reaction Rh(EtCp)(chd)* → Rh(cyclo[C(CHCH3)CHCHCHCH])(chd)* + H* on Rh(211) precovered with 11.2 H per nm², 1.78 nm² cell, chd: 1,3-cyclohexadiene
functional: rev-vdW-DF2
remark: this method missed its lab check on clean surfaces' barriers
activation energy from the adsorbed reactant: 0.54 eV
transition-state energy referenced to the vapour-phase reactant: -2.32 eV

hydroxylated (0001) surface of α-Al2O3 with OH coverages of 5.1 nm⁻² (terminal) and 5.1 nm⁻² (bridging), C atom (in C9H17N2Zr; bonded to 3 H and N; one of 4 alike) of the adsorbed product of the step O-H* + ZrCp(NMe2)3 → O-Zr(C5H5)(NMe2)2* + HNMe2, coverage 0.73 per nm²
functional: r²SCAN on r²SCAN+rVV10 geometries
remark: the product may have lower forms
ground-state Bader charge of C: 0.41 e
QTAIM charge of C in the presence of the core hole, including the hole's charge: -0.75 e
change in adsorbate Bader electron population from the ground state to the core-hole state (overestimates electron transfer): 0.07
initial-state ΔBE(C 1s) range across like atoms (max − min): 0.32 eV

a-InGaO (In:Ga = 2:1), O atom (bonded to 2 In and 1 Ga; to 3 In and 1 Ga without the defect; 2.65 Å from the defect) at an O vacancy holding one H (charge -1; as H on metal; the missing O was bonded to 1 In and 2 Ga; nearest metals In at 1.7 Å, Ga at 1.9 Å, Ga at 2.4 Å, In at 3.2 Å and Ga at 3.4 Å)
functional: HSE06 on r²SCAN geometries
remark: such values missed their lab check; a learned potential made the glass; it may ionize in a larger cell; metals trap two of the electrons, and in HSE06 such forms are almost never as stable as charge +1
¹⁷O C_Q: 5.23 MHz

indium gallium zinc oxide (R3m, rhombohedral), aluminum interstitial defect, ordered model, charge +3, no free-carrier scattering, 1e20 defects/cm³
functional: r²SCAN + T-matrix and Boltzmann transport
remark: this method missed its lab check on dopants that give free carriers; the defect's scattering is probably a little low; the real, disordered material conducts heat much less well
average inverse relaxation time for phonon-defect scattering at 0.5 THz: 0.12 ns⁻¹
average inverse relaxation time for phonon-defect scattering at 1 THz: 2.5 ns⁻¹
average inverse relaxation time for phonon-defect scattering at 1.5 THz: 75 ns⁻¹
average inverse relaxation time for phonon-defect scattering at 2 THz: 92 ns⁻¹
average inverse relaxation time for phonon-defect scattering at 3 THz: 120 ns⁻¹
average inverse relaxation time for phonon-defect scattering at 4 THz: 140 ns⁻¹

CH3CCH2 adsorbate on Ni2Al3(10-11), Al-terminated
functional: rev-vdW-DF2
net charge of the adsorbed species by Bader analysis: -2.18 e
adsorption-induced work function change at a coverage of one adsorbate per 1.21 nm²: -0.08 eV
wavenumber of the stiffest harmonic adsorbate mode: 2942 1/cm

amorphous In-Ga oxide (In:Ga = 1:5), O atom (bonded to 1 In and 2 Ga at 1.83 to 2.13 Å), defect-free, quenched sample 6
functional: r2SCAN
remark: such values missed their lab check; a learned potential made the glass
¹⁷O C_Q: 6.12 MHz
asymmetry parameter η of the electric field gradient tensor: 0.17

H-decorated O vacancy near the interface of amorphous HfO2 on amorphous Al2O3, 0.9 Å into the amorphous HfO2 from interface 1
functional: r2SCAN
remark: one site in one model; the defect moves or rebonds away from this site; a lower structure may be missing; the passivant doesn't stay bonded at the defect; includes a wider rearrangement of the stack; not checked against measurements
DFT reaction energy of passivation against H2 molecules, EF at mid-gap in amorphous HfO2 (negative values exothermic): -0.02 eV

reaction Si2H6* → 2 SiH3* on Si-terminated tetragonal WSi2(112) precovered with 4.0 N(CH3)2 per nm², 1.24 nm² cell
functional: harmonic transition-state theory on RPBE//rev-vdW-DF2
remark: DFT didn't follow the whole path
log10 of the reverse rate constant in s⁻¹ at 300 °C, per site at unit coverages: -4.6
decadic logarithm of the reactive sticking coefficient at 300 °C in the absence of blocking by the layer: -27.8

Sn(CH3)Cl + Al(CH3)3 → Sn(CH3)2 + Al(CH3)2Cl (gas-phase ligand exchange)
functional: collision-limit rate theory on CCSD(T)//ωB97X-D3(BJ)
remark: not checked against measurements; no saddle was found, and the real rate may be far lower
log10 of an upper limit on the rate constant (cm³ molecule⁻¹ s⁻¹) at 100 °C in the high-pressure limit: -9.5
log10 of an upper limit on the rate constant (cm³ molecule⁻¹ s⁻¹) at 200 °C in the high-pressure limit: -9.5
log10 of an upper limit on the rate constant (cm³ molecule⁻¹ s⁻¹) at 300 °C in the high-pressure limit: -9.4
log10 of an upper limit on the rate constant (cm³ molecule⁻¹ s⁻¹) at 400 °C in the high-pressure limit: -9.4

a shorted capacitor of polar (Pca21) HfO2 (001) between Ti-ended TiN(111) electrodes, 8 cation planes thick, rock-salt TiN strained to fit the film, abrupt single-domain model, polarization counted from cubic fluorite, with 1/2 O added and 1/2 H added for each outermost cation at its top interface, polarized toward the top interface
functional: TASK on r²SCAN+rVV10 geometries
remark: not checked against measurements
out-of-plane electric field in the film (negative when opposite to the polarization): -0.2 MV/cm

O-vacancy defect close to the Al2O3-on-GaAs(001) interface (GaAs termination: As), 2.2 Å into the amorphous Al2O3 from interface 1, the upper As-terminated (001) face of GaAs against Al2O3, at a site bonded to 4 Al
functional: r2SCAN
remark: one site in one model; a metastable level in HSE06; includes a wider rearrangement of the stack; not converged with the cell's size; the same calculation in HSE06 missed its lab check
+1/0 CTL relative to the GaAs VBM: 0.10 eV

Zn4/Ag(111), unreacted with the surface
functional: PBEsol
remark: the same calculation in r2SCAN+rVV10 missed its lab check
E(heaped or upright) − E(flat-lying): 0.34 eV

SiC (F-43m), Mg on Si's site at the Si core of the 90° Shockley partial, Burgers vector 1/6⟨112⟩, line along ⟨110⟩, glide plane (111), core structure: glide set, with the double-period reconstruction, one defect per 12.3 Å of line
functional: r2SCAN
shortest interatomic distance to Mg at the core in charge state 0: 2.04 Å
Löwdin atomic charge of Mg at the dislocation core (defect charge state 0): 1.57 e
distance of the lowest-energy site from the dislocation core centre, charge state 0: 0.7 Å
percentage excess in Voronoi volume, in the pristine core, at its preferred site in charge state 0: 10.9 %

reaction Ir(EtCp)(CO)2* → Ir(EtCp)(CO)* + CO* on Ir(111) precovered with 1.9 (EtCp) per nm², 1.61 nm² cell
functional: harmonic transition-state theory on rev-vdW-DF2
remark: this method missed its lab check on clean surfaces' barriers; an adsorbate's ring lies on the surface, and has nearly left its metal; may be too fast, as any rise to the separated fragments isn't counted
decadic logarithm of the forward rate coefficient in s⁻¹ at 200 °C: 9.8
decadic logarithm of the forward rate coefficient in s⁻¹ at 300 °C: 10.4
decadic logarithm of the forward rate coefficient in s⁻¹ at 400 °C: 10.8

zinc-blende gallium arsenide (F-43m, cubic), silicon–vacancy defect pair (Si_As–V_As), in its lowest form at each charge
functional: r2SCAN
remark: the pair may not be bound
lowest principal elastic dipole moment at charge -2 and EF = Ev (positive sign: defect expands the lattice): -17.7 eV
middle of the three eigenvalues of the elastic dipole P, charge state q = -2, Fermi level pinned at the VBM, P > 0 for expansion: -16.2 eV
largest principal value of the elastic dipole tensor in charge state -2 with the Fermi level at the VBM (positive for lattice expansion): -1.8 eV

quartz-type germanium dioxide, aluminum–yttrium defect pair (Al_Ge–Y_Ge), charge -1, spin 1/2, about C1 symmetry, nucleus: Ge with 4 O at 1.71 to 1.75 Å, 3.58 Å from the atom with the most spin
functional: DD-PBE0 on HSE06 geometries
remark: the isotropic part lacks core polarization
isotropic hyperfine coupling A_iso of the ⁷³Ge nucleus: 1.50 MHz
uniaxial part (A∥ − A_iso)/2 of the Ge-73 hyperfine tensor: 0.04 MHz

amorphous phase of In-Ga-Zn-O with 2:1:2 cation stoichiometry, O atom (of a hydroxyl; neighbours Zn at 1.94 Å (which has 4 O), In at 2.06 Å (5 O); H at 0.987 Å; 0.99 Å from the defect) at interstitial H (charge +1; as a hydroxyl; nearest metals Zn at 2.5 Å, In at 2.7 Å, Zn at 2.7 Å, In at 2.8 Å and In at 3.5 Å)
functional: r2SCAN
remark: such values missed their lab check; a learned potential made the glass; includes a lasting rearrangement of the glass
¹⁷O C_Q: 6.85 MHz
asymmetry parameter η of the electric field gradient tensor: 0.62

bare Pd(111) substrate, ordered monolayer of the phosphonic acid C18H39O3P (R-PO(OH)2 → RPO3H* + ½ H2, R = octadecyl)
functional: rev-vdW-DF2
remark: not checked against measurements; r2SCAN+rVV10's magnetism here may be an artefact; a small difference, which magnifies errors; at one density or more, without spin, though the layer may be magnetic
ΔE per added molecule (3.81 → 4.36 molecules/nm², ΔE < 0 favorable): -1.8 eV
ΔE per added molecule (4.36 → 5.09 molecules/nm², ΔE < 0 favorable): -1.0 eV

bare zinc-blende ZnS(110), C atom (bonded to 3 H and O) of intact adsorbed MeOH, coverage 0.82 per nm²
functional: r²SCAN ΔSCF on r²SCAN+rVV10 geometries
remark: not checked against measurements
BE(C 1s) − BE(1s of C bonded to 3 H and O in gaseous MeOH): -0.42 eV
initial-state part of the C 1s shift (relative to C bonded to 3 H and O in gaseous MeOH): 1.14 eV
final-state (screening) part of the C 1s shift (relative to C bonded to 3 H and O in gaseous MeOH): -1.56 eV

cobalt (P63/mmc, hexagonal), step running along the [0001] direction on the (10-10) facet, unreconstructed, terrace ending in a close pair of planes, one layer high, from the vicinal (2-1-10) surface with terraces 3.7 Å wide, second lowest-energy edge termination in PBEsol, whose least coordinated atom is Co with 5 neighbours, mean over the Co atoms with 9 neighbours within 2.92 Å
functional: PBEsol
outward displacement from the bulk position normal to the vicinal surface: 0.00 Å
average relative bond-length change Δd/d_bulk: -1.0 %
occupied d-band center relative to the Fermi level: -2.10 eV
local magnetic moment: 1.69 μ_B

wurtzite AlN (P63mc), Li on Al's site next to interstitial H, charge +1, spin 1, about Cs symmetry, nucleus: N with 4 Al at 1.87 to 1.90 Å, 2.91 Å from the atom with the most spin, mean of 2 alike
functional: DD-PBE0 on HSE06 geometries
remark: the ground state is unsure
¹⁴N isotropic hyperfine coupling constant: 1.44 MHz
axial part b of the ¹⁴N hyperfine interaction (A∥ = a_iso + 2b): 1.49 MHz
¹⁴N quadrupole coupling constant e²qQ/h: 0.26 MHz
Voronoi atomic spin population ρ: 0.051 electrons

an N vacancy near the interface of Si3N4 on the polar faces of GaN, 2.2 Å into the amorphous Si3N4 from interface 2, the N face, (000-1), of GaN against Si3N4, at a site bonded to 3 Si, Fermi level at the VBM of GaN, against N2 molecules
functional: HSE06
remark: one site in one model; not checked against measurements
formation energy, charge state 0: 2.19 eV
formation energy, charge state -1: 6.09 eV

adsorbed CH2CCHCO on Al/Ru-terminated RuAl(110)
functional: rev-vdW-DF2
remark: this method missed its lab check
ΔE_form with CH4, H2O and H2 gases as the energy reference: 4.23 eV

bare (010) β-Ga2O3, surface O atom (bonded to 2 Ga, and to C of the adsorbate; 0.9 Å above the adsorbate-free surface's top heavy atom) beside intact adsorbed HCOOH, coverage 0.73 per nm²
functional: HSE06 ΔSCF on r²SCAN+rVV10 geometries
remark: its lab check passed, but had no case like this; the surface is metastable, as it has a lower form; at best metastable, as a reacted form is lower; a bond of the surface opens
BE(O 1s) relative to E_vac of the surface prior to adsorption (single-line experimental calibration): 537.71 eV
XPS chemical shift of O 1s from the substrate component: 1.41 eV

clean, distorted cubic TaN(100) surface, surface Ta atom (bonded to 5 N, and to 2 C of the adsorbate; 0.6 Å below the adsorbate-free surface's top heavy atom) beside intact adsorbed MgCp2, coverage 0.65 per nm²
functional: RPBE ΔSCF on r²SCAN+rVV10 geometries
remark: its lab check passed, but had no case like this; the thin slab distorts; the surface is metastable, as it has a lower form; partly dissociated, with a bond stretched by over 18%; the slab is probably too thin, so it may be 0.4 eV off; its calibration, in a metal, may not carry over
Ta 4f7/2 binding energy (referenced to the Fermi level, calibrated to one measured line): 23.79 eV

hexagonal wurtzite CdSe (P6₃mc) containing 4.9×10²⁰ Br per cm³ on Se sites, 2.78% of them, periodic array of neutral dopants, at the undoped r2SCAN+rVV10 lattice, no spin-orbit coupling
functional: TASK on r²SCAN geometries
remark: not checked against measurements
doping-induced valence band edge shift (aligned at the host cores): -0.030 eV
fraction of spectral weight preserved at the valence band edge: 94 %
VBM weight on Br: 0.2 %
dopant-induced CB edge shift (host-core reference): -0.068 eV
fraction of spectral weight preserved at the conduction band edge: 100 %
Br contribution to the conduction band minimum: 0.7 %

zircon (ZrSiO4), substitutional germanium on the zirconium site
functional: r2SCAN
number of unpaired electrons in the +2 charge state: 0.0
number of unpaired electrons in the +1 charge state: 1
number of unpaired electrons in the 0 charge state: 0.0
number of unpaired electrons in the -2 charge state: 0.0

calcium fluoride (Fm-3m, cubic), substitutional rhodium on the calcium site
functional: HSE06
remark: a further charge may be stable
minimum stable charge state: -3 e

the gas-phase ligand exchange Cu(dmap)2 + Al(CH3)2Cl → Cu(dmap)Cl + Al(dmap)(CH3)2, dmap: 1-dimethylamino-2-propoxide
functional: PBE0-D3(BJ)//ωB97X-D3(BJ)
remark: not checked against measurements
298 K reaction enthalpy: -68.6 kJ mol⁻¹

α-beryllium oxide, ruthenium interstitial defect, in the lowest form on its migration path
functional: r2SCAN
remark: a rival form or path lies close; the supercell may bias an open shell's anisotropy; not checked against measurements
lowest principal elastic dipole moment at charge +1 and EF = Ev (positive sign: defect expands the lattice): 19.9 eV
middle of the three eigenvalues of the elastic dipole P, charge state q = +1, Fermi level pinned at the VBM, P > 0 for expansion: 25.8 eV
largest principal value of the elastic dipole tensor in charge state +1 with the Fermi level at the VBM (positive for lattice expansion): 49.6 eV

clean (100) surface of tungsten, one impact of a neutral 25 eV He atom, incident along the normal, on a line that passes 1.21 Å from W at the top and 1.58 Å from W at the top, slab at 0 K, depths below the host's highest atom, negative above it
functional: r²SCAN molecular dynamics
remark: one trajectory, not a mean
instantaneous slab kinetic energy (t = 12.8 fs): 0.33 eV
instantaneous slab kinetic energy (t = 15.2 fs): 0.50 eV
instantaneous slab kinetic energy (t = 54.7 fs): 2.30 eV
instantaneous slab kinetic energy (t = 69.3 fs): 2.79 eV
instantaneous slab kinetic energy (t = 106.1 fs): 5.42 eV
instantaneous slab kinetic energy (t = 210.7 fs): 5.45 eV

wurtzite-phase Al0.67Sc0.33N (0001) layer between two grounded Ti-terminated TiN (111) contacts, 8 cation planes thick, ordered alloy with zigzag chains of the rarer cation, rock-salt TiN strained to fit the film, abrupt single-domain model, with W in place of the metal of the electrode's first plane at its top interface, polarized toward the top interface, at the interface that the polarization points toward
functional: r²SCAN+rVV10
remark: not checked against measurements; the electrode is strained by up to 5.6%; an electrode reconstructed
interlayer spacing between the last cation layer of the film and the first electrode layer: 2.61 Å
corrugation of the electrode plane nearest the film: 0.17 Å
net charge of the nearer electrode half by Bader partitioning, normalised to interface area: -3.78 e/nm²
mean N Bader charge (outermost N sites of the film): -2.21 e
maximum N–cation rumpling at the film's termination (positive for N outward): -0.51 Å